Computed values

LuTa3O9 (P21/m, #11), -2.25% equibiaxial strain in (100) by DFT-PBEsol -> calculated band gap 3.6 eV